compound	space group	case	functional	remark	result
reactant complex of the gas-phase abstraction Mo(PhEt)2 + CH3 → Mo(cyclo[C(CHCH3)CHCHCHCHCH])(PhEt) + CH4	-	doublet; PhEt: ethylbenzene	ωB97X-D3(BJ)	-	C-H distance (bond that the reaction breaks) 1.10 Å; C-H Mayer bond order (bond that the reaction breaks) 0.94; C-H distance (bond that the reaction forms) 4.79 Å; C-H Mayer bond order (bond that the reaction forms) 0.00
4H-SiC	P63mc	S on C's site next to interstitial O, 4H polytype, charge +1, spin 1/2, on the quasi-cubic site of C, about C1 symmetry, nucleus: S with 4 Si at 2.17 to 2.30 Å, part of the defect, 5.59 Å from the atom with the most spin	r2SCAN on HSE06 geometries	this charge is never the stable one; the isotropic part lacks core polarization	isotropic ³³S hyperfine coupling a 0.63 MHz; axial ³³S hyperfine coupling b (A∥ = a + 2b) 0.14 MHz
amorphous gallium-zinc oxide (1:5 Ga:Zn)	-	O atom (neighbours Ga at 1.80 Å (which has 3 O), Zn at 2.06 Å (4 O), Zn at 2.11 Å (4 O), Zn at 2.16 Å (4 O); 2.41 Å from the defect) at an O vacancy (charge +2; the missing O was bonded to 2 Ga and 1 Zn; nearest metals Ga at 1.9 Å, Zn at 2.2 Å, Zn at 3.3 Å, Zn at 3.5 Å and Zn at 3.5 Å)	HSE06 ΔSCF on r2SCAN geometries	not checked against measurements; a learned potential made the glass; includes a lasting rearrangement of the glass; without the cell's charged background, about 0.2 eV higher per unit of positive charge	core-level O 1s binding-energy shift (relative to its element's mean in the defect-free film) 0.64 eV
ScAl	Pm3̄m	Ir impurity, element-rich limits at μ_i = μ_i(pure element) or where a vacancy formation energy reaches zero, other compounds neglected	RPBE on r2SCAN geometries	the same calculation in r2SCAN missed its lab check; this route is in doubt	equilibrium activation energy of diffusion by Al vacancies, from its most stable site (Sc-rich) 2.62 eV; equilibrium activation energy of diffusion by Al vacancies, from its most stable site (Al-rich) 3.49 eV
clean NiSi(010) slab (Miller indices referred to the Pnma cell with b shortest)	-	C atom (bonded to 3 H and N; one of 2 alike) of intact adsorbed SiH3(NMe2), adsorbed at a surface density of 0.89 × 10¹⁴ per cm²	r2SCAN on r2SCAN+rVV10 geometries	the thin slab distorts; the surface is metastable, as it has a lower form	Bader charge of C (ground state) 0.28 e; Bader charge of C (with the core hole, counting its charge) -0.81 e; adsorbate's gain of Bader electrons with the core hole (which overstates the charge transfer) 0.49; range of the initial-state C 1s shifts over the like atoms (highest less lowest) 0.06 eV
reaction Al(N(CH3)2)3* → Al(N(CH3)2)2* + N(CH3)2* on Al-terminated θ-CuAl2(001) precovered with 8.2 Cl per nm²	-	slab cell with a surface area of 1.83 nm²	optB88-vdW//rev-vdW-DF2	the same calculation in rev-vdW-DF2 missed its lab check on clean surfaces' barriers; the surface itself rearranges; the layer rearranges into a higher form than its reference, and a lower one may exist; getting through the layer probably has a higher barrier; only an estimate, as no saddle converged	activation barrier from the adsorbed reactant 1.20 eV; energy of the transition state relative to the gas-phase reactant 0.24 eV
a single W adatom on bare TaC(100)	-	-	rev-vdW-DF2	the same calculation in r2SCAN+rVV10 missed its lab check on metal adatoms	adsorption energy from the free atom (negative if bound) -4.984 eV
A-type La₂O₃	-	zirconium dopant on a lanthanum site next to an yttrium dopant on a lanthanum site, charge +1, on the O site with 4 La at 2.37 to 2.45 Å, atom: Y with 7 O at 2.27 to 2.67 Å, part of the defect	r2SCAN ΔSCF	such values missed their lab check, which had only other elements	core-level Y 3d binding-energy shift (relative to Y on La's site at charge 0) -0.08 eV; initial-state part of the Y 3d shift (relative to Y on La's site at charge 0) -0.12 eV; final-state (screening) part of the Y 3d shift (relative to Y on La's site at charge 0) 0.04 eV
a-In–Ga–Zn–O with cation ratio In:Ga:Zn = 5:1:3	-	O atom (bonded to 4 In; 2.79 Å from the defect) at an O vacancy holding two H (charge 0; as two H on metals; the missing O was bonded to 2 In and 2 Zn; nearest metals In at 2.1 Å, Zn at 2.3 Å, In at 2.4 Å, Zn at 2.6 Å and Zn at 3.7 Å)	r²SCAN	not checked against measurements; a learned potential made the glass; with the core hole its sign may differ	initial-state O 1s binding-energy shift (relative to its element's mean in the defect-free film) -0.22 eV; initial-state O 1s binding-energy shift (relative to the same atom without the defect) -0.08 eV
amorphous indium-zinc oxide (1:1 In:Zn)	-	In atom (bonded to 5 O; 3.09 Å from the defect) at interstitial H (charge -1; as H on metal; nearest metals In at 1.8 Å, Zn at 2.6 Å, In at 3.1 Å, Zn at 3.1 Å and Zn at 3.1 Å)	LAK on r2SCAN geometries	such values missed their lab check, which had only other elements; a learned potential made the glass; usually not the lowest form at this charge	quadrupole coupling C_Q of ¹¹⁵In 213 MHz
Ni₂Al₃	P3̄m1	helium interstitial, helium pressure of 1 bar, provided no compound is formed	r2SCAN+rVV10 on rescaled r2SCAN geometries	not checked against measurements	log10 of the solubility in He atoms per host atom (100 °C) -30.3; log10 of the solubility in He atoms per host atom (400 °C) -19.9; log10 of the solubility in He atoms per host atom (800 °C) -15.0
clean Rh(111) surface	-	Cr atom (in C4CrO4; bonded to 4 C, and to 3 Rh of the surface) of reacted Cr(CO)6 (split into C4CrO4 (on Rh) and 2 × CO (on Rh)), adsorbed at a surface density of 1.01 × 10¹⁴ per cm²	r2SCAN ΔSCF on r2SCAN+rVV10 geometries	not checked against measurements; other products may be lower; less sure for a transition metal in a compound	core-level Cr 2p3/2 binding-energy shift (relative to Cr bonded to 6 C in gaseous Cr(CO)6, after adding the adsorbate-free surface's work function) -2.65 eV; initial-state part of the Cr 2p3/2 shift (relative to Cr bonded to 6 C in gaseous Cr(CO)6, after adding the adsorbate-free surface's work function) 0.42 eV; final-state (screening) part of the Cr 2p3/2 shift (relative to Cr bonded to 6 C in gaseous Cr(CO)6, after adding the adsorbate-free surface's work function) -3.07 eV
TiTaN₂	I4₁/amd	vacancy-mediated palladium diffusion, ordered alloy, substitutional on the N site, paired with a N vacancy	RPBE on r2SCAN geometries	the same calculation in r2SCAN missed its lab check; diffusion in real samples may be far faster	activation energy of diffusion with equilibrium vacancies (against N2) 3.72 eV
amorphous gallium zinc oxide (Ga:Zn = 2:1 in atomic ratio) with interstitial fluorine	-	at a site where it rests at charge -1 as a fluoride ion, with F bonded to Zn at 2.05 Å, Zn at 2.09 Å, Zn at 2.29 Å, Zn at 2.33 Å, Fermi level at the conduction band minimum, against ½F2	DD-PBE0	a learned potential made the glass; not checked against measurements; one site in one model; includes a lasting rearrangement of the glass	formation energy (charge -1) -4.36 eV
exchange reaction W(CH₃)₆(g) + BH₃(g) → WH(CH₃)₅(g) + BH₂CH₃(g)	-	-	ωB97X-D3(BJ)	-	reaction entropy at 298 K and 1 bar 39.2 J/(mol K); zero-point contribution to the reaction enthalpy 1.4 kJ/mol
elementary step SiH₄* → SiH₃* + H* on I-covered Mo(321) with 6.3 preadsorbed I atoms per nm²	-	slab cell with a surface area of 1.11 nm²	r2SCAN+rVV10//rev-vdW-DF2	the same calculation in rev-vdW-DF2 missed its lab check on clean surfaces' barriers; an adsorbed state may be short-lived; it may split as it lands	activation barrier from the adsorbed reactant 0.02 eV
wurtzite GaN	P63mc	F on N's site next to Mn on Ga's site, charge +1, spin 5/2, about Cs symmetry, nucleus: N with 3 Ga at 1.90 to 1.92 Å and 1 Mn at 2.03 Å, 2.03 Å from the atom with the most spin	HSE	-	net p spin on the atom (in its PAW sphere) 0.013 electrons
amorphous InGaZnO4 with 6.9 OH per nm²	-	C atom (in C8H23N2Si; bonded to 3 H and C; one of 4 alike) of reacted SiH2(NEt2)2 (turned into C8H23N2Si (with H from the slab, on Ga and O)), coverage 0.43 per nm²	r2SCAN ΔSCF on r2SCAN+rVV10 geometries	its lab check passed, but had no case like this; one small patch, and a learned potential made the glass; the surface is metastable, as it has a lower form; other products may be lower	core-level C 1s binding energy (from the vacuum level of the adsorbate-free surface, calibrated to one measured line) 289.85 eV
clean Cu(111) surface	-	surface Cu atom (bonded to 9 Cu, and to N of the adsorbate; 0.3 Å above the adsorbate-free surface's top heavy atom; one of 3 alike) beside intact adsorbed Mo(NtBu)2(NMe2)2, adsorbed at a surface density of 0.67 × 10¹⁴ per cm²	RPBE ΔSCF on r2SCAN+rVV10 geometries	its lab check passed, but had no case like this	core-level Cu 2p3/2 binding energy (from the Fermi level, calibrated to one measured line) 932.68 eV; core-level Cu 2p3/2 binding-energy shift (relative to the substrate's own line) -0.13 eV
clean Pd(111) surface	-	Cl atom (bonded to 3 Pd of the surface) of the adsorbed product of the step TiCl4 → TiCl3* + Cl*, adsorbed at a surface density of 0.95 × 10¹⁴ per cm²	RPBE ΔSCF on r2SCAN+rVV10 geometries	not checked against measurements; the product may have lower forms	core-level Cl 2p3/2 binding-energy shift (relative to Cl bonded to Ti in gaseous TiCl4, after adding the adsorbate-free surface's work function) -2.78 eV
baddeleyite (ZrO₂)	-	hydrogen interstitial next to a niobium dopant on a zirconium site, most stable configuration of each charge state	HSE	the supercell may bias an open shell's anisotropy; not checked against measurements	slope of the formation energy with tensile biaxial strain in the (001) plane (charge -1, Fermi level at the valence band top) -107 meV/%; slope of the formation energy with tensile strain under uniaxial stress along [100] (charge -1, Fermi level at the valence band top) -53 meV/%
theta-TaN(0001) terminated by Ta	-	ordered monolayer of the carboxylic acid C5H10O2 (R-COOH → RCOO* + ½ H2, R = butyl), coverage 4.48 molecules nm⁻², 1 per surface cell	r2SCAN+rVV10 on rev-vdW-DF2 geometries	this kind of calculation missed its lab check; such changes were mostly too negative; a carboxylate has bent over, and binds through its carbon too	change in work function on coating -2.57 eV
(0001)-oriented wurtzite Al₀.₆₇Sc₀.₃₃N between short-circuited titanium-terminated TiN(111) electrodes	-	8 cation planes thick, ordered alloy with zigzag chains of the rarer cation, rock-salt TiN strained to fit the film, abrupt single-domain model, polarized from bottom to top, with one N vacancy in the layer of cation plane 6 from the bottom, one per 55 Å², neutral cell, planes counted from the interface that the polarization points away from	r2SCAN+rVV10	not checked against measurements; the electrode is strained by up to 5.6%	defect-induced band shift relative to the Fermi level in cation plane 1 -0.06 eV; defect-induced band shift relative to the Fermi level in cation plane 2 -0.23 eV; defect-induced band shift relative to the Fermi level in cation plane 3 -0.41 eV; defect-induced band shift relative to the Fermi level in cation plane 4 -0.60 eV; defect-induced band shift relative to the Fermi level in cation plane 5 -0.78 eV; defect-induced band shift relative to the Fermi level in cation plane 6 -0.96 eV
SiO₂(101) (α-cristobalite, 4.9 single silanols/nm²)	-	band of the bend of OH bonded to Hf and Si (one mode per cell) at the reacting site after the step Ge-O-H* + Hf(NMe2)4 → Ge-O-Hf(NMe2)3* + HNMe2 (earlier: GeCl4 binds at O-H and loses Cl as HCl, then H2O replaces the grafted group's Cl with OH, releasing HCl (three times)), 1.6 nm² per periodic cell	r2SCAN+rVV10	not checked against measurements; the product may have lower forms	infrared intensity (per cell, field normal to the surface) 75 km/mol
solid Cr(C11H10)(CO)3 (C11H10 has SMILES C1=CC2CC1c1ccccc12)	-	molecular crystal, space group Pna2_1, Z = 4	PBE0-D4//rev-vdW-DF2	the same calculation in rev-vdW-DF2 missed its lab check on differences between like compounds; melting and decomposition are ignored; this method overstates metal-organics' vapor pressures, on average over tenfold	log10 of the vapor pressure in Pa (25 °C) -1.9; log10 of the vapor pressure in Pa (75 °C) 0.7; log10 of the vapor pressure in Pa (125 °C) 2.6; log10 of the vapor pressure in Pa (175 °C) 4.1; sublimation temperature at a vapor pressure of 1 Torr 384 K
polar Pca2₁ phase of Hf₀.₅Zr₀.₅O₂ with 18.8 cat.% Ho and compensating vacancies on 4.69% of O sites	-	zero stress, single Hf₁₃Zr₁₃Ho₆O₆₁ SQS, single domain, axis 1 ∥ long axis, axis 3 ∥ P (fluorite reference)	LDA	not checked against measurements; the polar phase is strongly distorted; a more distorted form of the stress-free polar phase is lower	piezoelectric constant d31 15.0 pm/V; piezoelectric constant d32 -2.4 pm/V; piezoelectric constant d15 9.5 pm/V; piezoelectric constant d24 16.0 pm/V
the gas-phase dissociative ionization e⁻ + BPhCl2 → BCl2⁺ + Ph + 2 e⁻	-	-	CCSD(T)//ωB97X-D3(BJ)	not checked against measurements	thermochemical threshold energy at 0 K 12.47 eV
vitreous GeO₂	-	reaction Ge-O + CH3OH → Ge-OCH3 + H-O of one molecule with one Ge-O bond, averaged over 3 representative bonds	r2SCAN+rVV10	barely checked against measurements; a learned potential made the glass; probably about 0.2 eV too low, to judge by coupled cluster on molecules; at some sites the attacked bond doesn't fully break; at some sites a higher saddle may lie on the way	transition-state energy (relative to the free gas and the empty glass) 0.79 eV
gaseous GaC6H13O3 in the saturated vapor over solid Ga2(C4H7O3)2(Me)4 (C4H7O3 has SMILES COC(=O)C(C)[O-])	-	molecular solid, space group P21, 2 formula units in the primitive cell	r2SCAN-D4//rev-vdW-DF2	the same calculation in rev-vdW-DF2 missed its lab check on differences between like compounds; melting and decomposition are ignored; this method overstates metal-organics' vapor pressures, on average over tenfold	mole fraction (at the temperature where the vapor pressure is 1 Torr) 0.0054
bare Al(111) surface	-	ordered monolayer of the alcohol C4H10O (R-OH → RO* + ½ H2, R = butyl), coverage 3.63 molecules nm⁻², 1 per surface cell	r2SCAN+rVV10 on rev-vdW-DF2 geometries	not checked against measurements; a thicker slab binds a little more weakly	reaction energy per molecule (from the uncoated surface and the gas, negative if favourable) -1.38 eV
m-HfO₂(1̄11) fluorinated to 18.3 F atoms/nm²	-	recoil ejection of HfF from the surface, kick 25° from the outward normal at a random open azimuth to the group HfF as a whole, which has 3 Hf-O and 4 Hf-F bonds to the surface and whose Hf lies 1.78 Å below the highest atom, 1.31 nm² cell at 0 K, one trajectory after a recoil of 13.0 eV, the departing fragment being the kicked atoms with any ligands that hung on them, less any that have broken away	r2SCAN molecular dynamics	may be off, as the trajectory didn't conserve energy well	magnetic moment within the departing fragment's atomic spheres (at 18.22 fs) 0.00 μB; magnetic moment within the departing fragment's atomic spheres (at 35.48 fs) 0.00 μB; magnetic moment within the departing fragment's atomic spheres (at 53.48 fs) 0.00 μB; magnetic moment within the departing fragment's atomic spheres (at 74.48 fs) 0.00 μB; magnetic moment within the departing fragment's atomic spheres (at 101.36 fs) 0.00 μB; magnetic moment within the departing fragment's atomic spheres (at 140.9 fs) 0.00 μB
HfZrO₄	Pc	hydrogen interstitial next to an aluminum dopant on a zirconium site, M_tot = 1 μ_B at q = +1, M_tot = 0 μ_B at q = 0	HSE06 + one-dimensional multiphonon theory	the same atoms are lower as another defect; the host also self-traps holes; from an extrapolated curve; such values missed their lab check badly, and real capture can be far faster	direct multiphonon capture cross-section at 300 K (hole capture at charge 0) 4.7e-17 cm²; direct multiphonon capture cross-section at 150 K (hole capture at charge 0) 4.5e-18 cm²; direct multiphonon capture cross-section at 450 K (hole capture at charge 0) 1.4e-16 cm²; direct multiphonon capture coefficient at 300 K (hole capture at charge 0) 3.5e-10 cm³/s; activation energy of the capture cross-section near 300 K (hole capture at charge 0) 0.08 eV